Computed values

compound, case, method, result
gaseous GeCl3(StBu), -, PBE0-D3(BJ), shortest Ge-Cl distance (centre to ligand) 2.127 Å; longest Ge-Cl distance (centre to ligand) 2.139 Å; Ge-S distance (centre to ligand) 2.174 Å; intrinsic atomic orbital charge on the central Ge 0.92 e; Bader charge on the central Ge 1.82 e
gaseous GeCl3(NH2)⁻, "doublet, anion of: aminotrichlorogermane", ωB97X-D3(BJ), shortest Ge-Cl distance (center to ligand) 2.252 Å; longest Ge-Cl distance (center to ligand) 2.363 Å; Ge-N distance 1.848 Å; smallest Cl-Ge-Cl angle 99 degrees; largest Cl-Ge-Cl angle 157 degrees; smallest Cl-Ge-N angle 94 degrees
gaseous GeCl4(NMe3), name: tetrachloro(trimethylamine)germanium, ωB97X-D3(BJ), shortest Ge-Cl distance (center to ligand) 2.153 Å; longest Ge-Cl distance (center to ligand) 2.188 Å; Ge-N distance 2.320 Å; smallest Cl-Ge-Cl angle 94 degrees; largest Cl-Ge-Cl angle 119 degrees; smallest Cl-Ge-N angle 85 degrees
gaseous GeCl2(NCMe)⁻, "doublet, in loosely held pieces, anion of: (acetonitrile)dichlorogermanium", ωB97X-D3(BJ), shortest Ge-Cl distance 2.316 Å; Ge-N distance 6.356 Å
gaseous GeCl3(NC4H8)⁻, "doublet, anion of: trichloro(pyrrolidino)germane", ωB97X-D3(BJ), shortest Ge-Cl distance (center to ligand) 2.260 Å; longest Ge-Cl distance (center to ligand) 2.369 Å; Ge-N distance 1.857 Å; smallest Cl-Ge-Cl angle 102 degrees; largest Cl-Ge-Cl angle 148 degrees; smallest Cl-Ge-N angle 98 degrees
gaseous GeCl3(dmae)⁺, "doublet, rearranged, cation of: trichloro(2-dimethylaminoethoxy)germane", ωB97X-D3(BJ), shortest Ge-Cl distance 2.083 Å; Ge-O distance 1.770 Å; Ge-N distance 4.094 Å
gaseous GeCl3(dmae), name: trichloro(2-dimethylaminoethoxy)germane, ωB97X-D3(BJ), shortest Ge-Cl distance (center to ligand) 2.155 Å; longest Ge-Cl distance (center to ligand) 2.168 Å; Ge-O distance 1.778 Å; Ge-N distance 2.283 Å; smallest Cl-Ge-Cl angle 96 degrees; largest Cl-Ge-Cl angle 112 degrees
gaseous GeCl3(Me-amd)⁺, "doublet, cation of: trichloro(N,N'-dimethylacetamidinato)germane", ωB97X-D3(BJ), shortest Ge-Cl distance (center to ligand) 2.093 Å; longest Ge-Cl distance (center to ligand) 2.108 Å; shortest Ge-N distance (center to ligand) 1.961 Å; longest Ge-N distance (center to ligand) 2.577 Å; smallest Cl-Ge-Cl angle 107 degrees; largest Cl-Ge-Cl angle 118 degrees
gaseous GeCl3(NC4H8), NC4H8: pyrrolidino, PBE0-D3(BJ), shortest Ge-Cl distance (centre to ligand) 2.123 Å; longest Ge-Cl distance (centre to ligand) 2.144 Å; Ge-N distance (centre to ligand) 1.794 Å; intrinsic atomic orbital charge on the central Ge 1.11 e; Bader charge on the central Ge 2.03 e
gaseous GeCl2(OEt)⁺, "singlet, cation of: dichloro(ethoxo)germanium", ωB97X-D3(BJ), shortest Ge-Cl distance (center to ligand) 2.039 Å; longest Ge-Cl distance (center to ligand) 2.050 Å; Ge-O distance 1.683 Å; Cl-Ge-Cl angle 120 degrees; smallest Cl-Ge-O angle 118 degrees; largest Cl-Ge-O angle 122 degrees
gaseous GeCl3(OH)⁻, "doublet, anion of: trichloro(hydroxy)germane", ωB97X-D3(BJ), shortest Ge-Cl distance (center to ligand) 2.232 Å; longest Ge-Cl distance (center to ligand) 2.409 Å; Ge-O distance 1.796 Å; smallest Cl-Ge-Cl angle 100 degrees; largest Cl-Ge-Cl angle 154 degrees; smallest Cl-Ge-O angle 93 degrees
gaseous GeCl3(OAc), name: (acetato)trichlorogermane, ωB97X-D3(BJ), shortest Ge-Cl distance (center to ligand) 2.103 Å; longest Ge-Cl distance (center to ligand) 2.111 Å; shortest Ge-O distance (center to ligand) 1.790 Å; longest Ge-O distance (center to ligand) 2.779 Å; smallest Cl-Ge-Cl angle 109 degrees; largest Cl-Ge-Cl angle 112 degrees
gaseous GeCl2(NMe2)⁻, "singlet, anion of: dichloro(dimethylamido)germanium", ωB97X-D3(BJ), shortest Ge-Cl distance (center to ligand) 2.306 Å; longest Ge-Cl distance (center to ligand) 2.361 Å; Ge-N distance 1.896 Å; Cl-Ge-Cl angle 96 degrees; smallest Cl-Ge-N angle 96 degrees; largest Cl-Ge-N angle 97 degrees
gaseous GeCl2(thf), name: dichloro(tetrahydrofuran)germanium, ωB97X-D3(BJ), shortest Ge-Cl distance (center to ligand) 2.215 Å; longest Ge-Cl distance (center to ligand) 2.241 Å; Ge-O distance 2.140 Å; Cl-Ge-Cl angle 99 degrees; smallest Cl-Ge-O angle 89 degrees; largest Cl-Ge-O angle 91 degrees
gaseous GeCl4(NH3), -, PBE0-D3(BJ), shortest Ge-Cl distance (centre to ligand) 2.161 Å; longest Ge-Cl distance (centre to ligand) 2.178 Å; Ge-N distance (centre to ligand) 2.220 Å; intrinsic atomic orbital charge on the central Ge 1.03 e; Bader charge on the central Ge 2.02 e